Simulation summary

When Nb substituting for Hf neighboring an O monovacancy in baddeleyite-type HfO<sub>2</sub> (in its lowest form at each charge) is calculated with HSE (remark: the supercell may bias an open shell's anisotropy; not checked against measurements), the biaxial strain coefficient of the formation energy ((001) plane, tensile strain positive) in charge state -1, Fermi energy at the valence-band maximum is -35 meV/% and the dE_f/dε (uniaxial stress ∥ [100], tensile ε > 0, q = -1, E<sub>F</sub> = E<sub>VBM</sub>) is -40 meV/%.
When a surface Si atom (bonded to 4 O, and to N of the adsorbate; 1.0 Å below the adsorbate-free surface's top heavy atom) beside intact adsorbed Sn(NMe2)4 on dehydrated amorphous SiO<sub>2</sub> with strained, exposed Si sites and 1.4 free OH/nm² (coverage 0.69 per nm²) is calculated with HSE06 ΔSCF on r2SCAN+rVV10 geometries (remark: its lab check passed, but had no case like this; one small patch, and a learned potential made the glass; the surface is metastable, as it has a lower form), the binding energy E<sub>b</sub> of the silicon 2p3/2 level with respect to the vacuum level of the surface without adsorbates (calibrated to one measured line) is 108.65 eV and the binding energy offset of the silicon 2p3/2 photoemission peak from the substrate's own peak is -0.20 eV.
We ran RPBE ΔSCF on r2SCAN+rVV10 geometries on a C atom (bonded to H and 2 C, and to Ru of the surface; one of 3 alike) of intact adsorbed ZrCp(NMe2)3 on bare Ru(0001) (coverage 0.99 per nm²) (remark: not checked against measurements; partly dissociated, with a bond stretched by over 18%) and found that its core-level C 1s binding-energy shift (relative to C bonded to H, 2 C and Zr in gaseous ZrCp(NMe2)3, after adding the adsorbate-free surface's work function) is -0.67 eV.
We ran PBEsol ΔSCF on r2SCAN+rVV10 geometries on an N atom (in C10H31N5Ta; bonded to 2 C and Ta; one of 4 alike) of reacted Ta(NMe2)5 (turned into C10H31N5Ta (with H from the slab, on O)) on hydroxylated m-ZrO<sub>2</sub>(-111) slab with 4.5 bridge-bonded OH per nm² of surface (coverage 0.75 per nm²) (remark: its lab check passed, but had no case like this; other products may be lower) and found that its binding energy E<sub>b</sub> of the nitrogen 1s level with respect to the vacuum level of the surface without adsorbates (calibrated to one measured line) is 402.65 eV.
When Ga-doped polar orthorhombic ZrO<sub>2</sub> (Pca2₁) with Ga on 6.25% of cation sites and charge-compensating vacancies on 1.56% of O sites ((001) film at -2% biaxial strain, one quasi-random Zr30Ga2O63 cell, uniform polarization reversal with oxygen crossing the cation planes, through Pbcm) is calculated with LDA (remark: not checked against measurements), the polarisation switching barrier is 108.8 meV per formula unit, the energy of the polarization-reversed state with respect to the starting state, for a fixed dopant arrangement is 12.5 meV per formula unit and the P<sub>s</sub> along c (ΔP/2) is 72.1 μC/cm².
We ran r2SCAN with semicore states on an O atom (bonded to 1 In, 1 Ga and 2 Zn at 1.92 to 2.15 Å) in amorphous 1:2:1 indium-gallium-zinc oxide (defect-free, quenched sample 6) (remark: such values missed their lab check; a learned potential made the glass; the sign means little, as η is near 1) and found that its ¹⁷O quadrupole coupling C_Q (eQV_zz/h) is 2.87 MHz.
We ran GGA-PBEsol on diffusion of the Al vacancy along the coincidence interface of NiAl(110) with O-terminated α-quartz SiO2(0001) (matched at 15:8 surface cells, rotated by 30°, SiO2 strained by 2.9% and 0.8%) (remark: the same calculation in r2SCAN missed its lab check; an idealized interface) and found that its migration energy barrier in the [001] direction is 2.58 eV, its migration energy barrier in the [1-10] direction is 2.87 eV, its lowest-direction migration energy relative to bulk is 0.68 eV and its migration barrier in the easiest direction minus the bulk's, plus the segregation energy is -0.54 eV.
We ran harmonic transition-state theory on optB88-vdW//rev-vdW-DF2 on the surface reaction Si<sub>3</sub>H<sub>8</sub>* → SiH<sub>3</sub>SiHSiH<sub>3</sub>* + H* over NiSi(111) (Ni/Si termination) at an acac coverage of 1.9 per nm² (1.54 nm² cell, acac: acetylacetonate) (remark: the same calculation in rev-vdW-DF2 missed its lab check on clean surfaces' barriers; an adsorbed state may be short-lived) and found that its log10(k<sub>1</sub>/s⁻¹), forward step, T = 200 °C is 12.1, its log10(k<sub>1</sub>/s⁻¹), forward step, T = 300 °C is 12.1 and its log10(k<sub>1</sub>/s⁻¹), forward step, T = 400 °C is 12.2.
We ran r²SCAN on an O atom (bonded to 2 In and 1 Zn; to 2 In and 2 Zn without the defect; 3.45 Å from the defect) at interstitial H (charge -1; as H on metal; nearest metals In at 2.0 Å, In at 2.1 Å, In at 2.8 Å, In at 3.0 Å and Zn at 3.0 Å) in amorphous In-Zn-O with In:Zn = 2:1 (remark: not checked against measurements; a learned potential made the glass; usually not the lowest form at this charge; includes a lasting rearrangement of the glass; without the cell's charged background, about 0.2 eV higher per unit of positive charge; with the core hole its sign may differ) and found that its initial-state O 1s core-level shift (CLS) from the mean O binding energy in the defect-free film is -0.14 eV and its initial-state oxygen 1s core-electron binding energy minus that of the same atom without the defect is -0.28 eV.
When Be on C's site next to Mg on C's site in C (space group Fd-3m) (charge +1, spin 1/2, about Cs symmetry, nucleus: C with 4 C at 1.54 to 1.55 Å, 2.39 Å from the atom with the most spin, mean of 2 alike) is calculated with PBEsol on HSE06 geometries, the A<sub>iso</sub>(¹³C) is 15.3 MHz, the b(¹³C) (where A∥ = a + 2b) is 3.66 MHz and the ∫(ρ↑ − ρ↓) dV over the atom's Voronoi cell is 0.026 electrons.
When a lattice vacancy neighboring an interstitial F atom in diamond-cubic Ge (space group Fd-3m, #227) (in its lowest form at each charge) is calculated with DD-r2SCAN, the lowest of the three principal elastic dipole components, charge +1, Fermi level pinned to the VBM (positive = lattice dilation) is -7.6 eV, the middle of the three eigenvalues of the elastic dipole P, charge state q = +1, Fermi level pinned at the VBM, P > 0 for expansion is -1.9 eV and the P<sub>1</sub> in the +1 charge state for E<sub>F</sub> = E<sub>v</sub> (elastic dipole principal values ordered P<sub>1</sub> ≥ P<sub>2</sub> ≥ P<sub>3</sub>, positive for dilatation of the crystal) is 7.2 eV.
We ran GGA-PBEsol on Ce-substituted perovskite CaTiO<sub>3</sub> (1 Ce on Ti sites per 8 formula units) (stress-free, space group P1, pseudocubic axes a ≤ b ≤ c) (remark: the same calculation in PBEsol on the r2SCAN+rVV10 structure missed its lab check) and found that its a-axis high-frequency permittivity ε<sub>∞</sub> is 5.80, its relative permittivity at optical frequencies for E ∥ b is 5.75 and its ε<sub>∞</sub> along c is 5.71.
When a surface Ta atom (bonded to 3 N, and to O and C of the adsorbate; level with the adsorbate-free surface's top heavy atom; Ta-N 2.22 to 2.26 Å, Ta-adsorbate O 2.22 Å, Ta-adsorbate C 2.25 Å) beside reacted acetic acid (split into C2H3O (on Ta), O (on Ta) and H (on Ta)) on bare θ-TaN(0001), ending in Ta (coverage 1.12 per nm²) is calculated with RPBE ΔSCF on r2SCAN+rVV10 geometries (remark: its lab check passed, but had no case like this; the surface is metastable, as it has a lower form; its calibration, in a metal, may not carry over; other products may be lower), the BE(Ta 4f7/2) relative to the Fermi edge with single-line experimental calibration is 22.81 eV.
We ran r²SCAN on W substituting for Mo in MoC (space group P-6m2, #187) (rich limits set by the pure elements or spontaneous vacancies, ignoring other compounds) (remark: not checked against measurements) and found that its solution energy of W under Mo-rich conditions, relative to bulk W is -0.03 eV and its solution energy of W under C-rich conditions, relative to bulk W is -0.45 eV.
We ran HSE06 + one-dimensional multiphonon theory on Ca on Al's site next to a vacancy of N in wurtzite AlN (space group P63mc) (net spin 0 μB at charge 0 and 1 μB at charge -1) (remark: from an extrapolated curve; such values missed their lab check badly, and real capture can be far faster) and found that its direct multiphonon electron capture cross-section at 300 K, charge state 0 is 4.3e-16 cm², its direct multiphonon electron capture cross-section at 150 K, charge state 0 is 5.9e-16 cm², its direct multiphonon electron capture cross-section at 450 K, charge state 0 is 3.5e-16 cm², its electron capture coefficient C<sub>n</sub> at 300 K by direct multiphonon capture, initial charge state 0 is 9.1e-09 cm³/s and its local Arrhenius activation energy of the electron-capture cross-section σ<sub>n</sub> at about 300 K, trap charge 0 before capture is -0.01 eV.
When Sn substituting for Ga neighboring a Zn-on-Ga antisite in InGaZnO<sub>4</sub> (space group P2/m, #10) (Ga and Zn ordered in rows, charge +1, spin 1/2, about C1 symmetry, nucleus: O with 1 Zn at 1.97 Å and 3 In at 2.17 to 2.19 Å, 2.87 Å from the atom with the most spin) is calculated with DD-PBE0 on HSE06 geometries, the ¹⁷O Fermi contact term is -5.10 MHz, the anisotropic part b of the ¹⁷O hyperfine interaction (A∥ = a<sub>iso</sub> + 2b) is -7.59 MHz, the e²qQ/h for ¹⁷O is -0.58 MHz and the ∫(ρ↑ − ρ↓) dV over the atom's Voronoi cell is 0.041 electrons.